K2CdSiTe4 [#42] by AM05 (remark: doubtful: it includes the strain energy of another functional's geometry) → total energy with respect to the I-42m configuration with 100% unlike-atom pairs 27.72 meV/atom
BeTl2GeTe4 [#121], I-42m ordering, 33% unlike pairs by DFT-HSE06 (remark: doubtful: it includes the strain energy of another functional's geometry) → total energy with respect to the I-42m configuration with 100% unlike-atom pairs 53.09 meV/atom
Na2ZnSnSe4 [Fmm2] by DFT-HSE06 → total energy with respect to the I-42m configuration with 100% unlike-atom pairs 24.31 meV/atom